Task: estimate the DFT (PBE) result for InGaAl2O6 (space group Cm) (remark: doubtful).
Answer: hole mass (harmonic mean over directions) 3.528 m_e

Q: What does TPSS give for Ga3Al5As8 (space group Cm)?
A: The hole mass (harmonic mean over directions) is 0.186 m_e.

Q: What does PBE+D3(BJ) give for WMoTe4 (space group Cm)?
A: The hole mass (harmonic mean over directions) is 1.438 m_e, the shear modulus (Hill average) is 36.07 GPa, the Young's modulus (Hill average) is 86.47 GPa and the Poisson's ratio (Hill average) is 0.199.

Task: estimate the optB86b-vdW result for TaReS₄ (space group Pm).
Answer: hole mass (harmonic mean over directions) 0.758 m_e

Task: estimate the PBEsol+D3(BJ) result for Ba₃SrS₆ (space group Imm2).
Answer: hole mass (harmonic mean over directions) 1.046 m_e and highest zone-centre vibration of the computed cell 471.6 cm⁻¹

Q: What does GLLB-SC give for Cd2PI (space group P3m1) (remark: doubtful)?
A: The hole mass (harmonic mean over directions) is 0.199 m_e.

Task: estimate the DFT-LDA result for AlGa₃As₃Sb (space group Pmm2) (remark: doubtful: the gap is so narrow that the bands may be inverted).
Answer: hole mass (harmonic mean over directions) 0.057 m_e

Q: What does DFT (PBE) give for HfSiN2O (space group Cm)?
A: The hole mass (harmonic mean over directions) is 1.443 m_e.

Q: What does PBE+D3(BJ) give for a sheet of InGaSe2 (space group P3m1) (4 layers)?
A: The hole mass (harmonic mean over directions) is 1.386 m_e.

Task: estimate the DFT (PBEsol) result for NaBaPbReO6 (space group F-43m) (remark: doubtful).
Answer: hole mass (harmonic mean over directions) 1.950 m_e

Q: What does DFT (PBE) give for Pb2TiSnO6 (space group Fm-3m) (remark: doubtful)?
A: The hole mass (harmonic mean over directions) is 0.822 m_e.

Task: estimate the revPBE result for YSc₂AlN₄ (space group Cm).
Answer: hole mass (harmonic mean over directions) 0.485 m_e

Q: What does PBEsol+D3(BJ) give for a sheet of Ga8Se5TeS2?
A: The hole mass (harmonic mean over directions) is 0.257 m_e.

Task: estimate the DFT (PBEsol) result for ScIn3Si4O14 (space group C2) (remark: doubtful).
Answer: hole mass (harmonic mean over directions) 2.304 m_e

Task: estimate the PBE+D3(BJ) result for CaH4CdO4 (space group P2/m) (remark: doubtful).
Answer: hole mass (harmonic mean over directions) 1.232 m_e

Q: What does r2SCAN meta-GGA give for Mg₂SnZnO₄ (space group Cmmm) (remark: doubtful: the gap is so narrow that the bands may be inverted)?
A: The hole mass (harmonic mean over directions) is 0.448 m_e.

Task: estimate the revPBE+D3(BJ) result for a 2D form of Ga₂TeSe (space group P3m1) (thickness of 3 layers).
Answer: hole mass (harmonic mean over directions) 1.420 m_e

Task: estimate the vdW-DF-cx result for Ba₄SiGe₃O₁₂ (space group P1).
Answer: hole mass (harmonic mean over directions) 3.779 m_e

Task: estimate the r2SCAN meta-GGA result for In₄AlGaP₃As₃ (space group Cm).
Answer: hole mass (harmonic mean over directions) 0.157 m_e and energy of mixing from In4Ga2P3As3 and In4Al2P3As3 in the Cm structure 0.278 meV/atom

Q: What does DFT (PBEsol) give for Cd₄MgHg₃S₄Se₄ (space group P3m1) (remark: doubtful: the gap is so narrow that the bands may be inverted)?
A: The hole mass (harmonic mean over directions) is 0.118 m_e.

Task: estimate the r2SCAN meta-GGA result for LiZnPTe₄ (space group I4̄) (remark: doubtful).
Answer: hole mass (harmonic mean over directions) 0.514 m_e

Q: What does DFT (PBEsol) give for YSi2TaO8 (space group I-4)?
A: The hole mass (harmonic mean over directions) is 1.492 m_e, the shear modulus (Hill average) is 104.9 GPa, the Young's modulus (Hill average) is 273.6 GPa, the elastic constant C11 is 422.9 GPa, the elastic constant C12 is 188.7 GPa and the elastic constant C13 is 147.5 GPa.

Task: estimate the rev-vdW-DF2 result for a 2D form of Sn₂SSe₃ (space group Pm) (thickness of 2 layers).
Answer: hole mass (harmonic mean over directions) 0.417 m_e

Q: What does PBE+D3(BJ) give for Be₂Zn₂Se₃Te (space group Pmm2) (remark: doubtful)?
A: The hole mass (harmonic mean over directions) is 0.457 m_e.